Computed values

4H-silicon carbide, vanadium atom occupying a Si lattice site paired with a F atom occupying a C lattice site, 4H polytype, charge 0, spin 1, on the hexagonal site of Si and the quasi-cubic site of C, about Cs symmetry, nucleus: C with 3 Si at 1.85 to 1.86 Å and 1 V at 1.99 Å, 1.99 Å from the atom with the most spin; DD-PBE0 on HSE06 geometries; isotropic ¹³C hyperfine coupling constant -12.1 MHz; ¹³C anisotropic hyperfine parameter b (A∥ = a + 2b) -0.50 MHz; Voronoi atomic spin population ρ -0.014 electrons
carbon [Fd-3m, cubic], Sn–Mg defect pair (SnC–MgC), charge -1, spin 1/2, about C1 symmetry, nucleus: C with 3 C at 1.43 to 1.55 Å and 1 Mg at 1.82 Å, with the most spin; DD-PBE0 on HSE06 geometries; isotropic ¹³C hyperfine coupling constant 152 MHz; ¹³C anisotropic hyperfine parameter b (A∥ = a + 2b) 46.8 MHz; Voronoi atomic spin population ρ 0.379 electrons